Calculated properties

With a mean-field microkinetic model on r²SCAN+rVV10//rev-vdW-DF2 (worse than guessing on published processes), we obtain for Cu thermal ALD on the Cu(111) surface with alternating Cu(hfac)(cod) and O₃ pulses, Cu(hfac)(cod) first (doses: 10 Pa for 2 s then 100 Pa for 10 s, with 5 s purges, cod: 1,5-cyclooctadiene, hfac: hexafluoroacetylacetonate) (remark: this model missed its lab check; the growth of metal is probably false, as such processes give oxides; the precursor already loosens a ligand as it lands; the model has no sink for the precursor's carbon, so any that stays limits growth; saturation is unsure, as dense layers rebuild the surface; no growth of Cu, with solid CuO favoured; that may be false, as this functional puts deposition too far uphill) a net Cu growth per cycle (300 °C) of 0.00 atoms/nm² and a net Cu growth per cycle (400 °C) of 0.00 atoms/nm².